Simulation summary

- clean (111) surface of iridium, surface Ir atom (bonded to H and 9 Ir; 0.1 Å above the adsorbate-free surface's top heavy atom; one of 2 alike) beside the adsorbed product of the step H2 → H* + H* (H2 dissociates at a bond to H), adsorption density 0.98 nm⁻²: PBEsol ΔSCF on r2SCAN+rVV10 geometries (remark: the product may have lower forms) Ir 4f7/2 core-level binding energy relative to EF (calibrated against one experimental peak) 60.52 eV, Ir 4f7/2 chemical shift referenced to the substrate's own Ir 4f7/2 line -0.29 eV